DFT results

amorphous Ga-Zn-O with Ga:Zn = 1:5, Zn atom (bonded to 5 O at 1.94 to 2.35 Å), defect-free, melt-quenched sample 4 by r2SCAN with semicore states (remark: such values missed their lab check; a learned potential made the glass) -> electric quadrupole interaction constant C_Q(⁶⁷Zn) 18.4 MHz